Computed values

BaZrSnO5 (Cm, #8) by DFT (r2SCAN) → magnetic moment 0.00 μ_B/atom
Gd2IrO5 (Immm) by DFT (r2SCAN) (remark: the magnetic order is undecided) → magnetic moment 0.00 μ_B/atom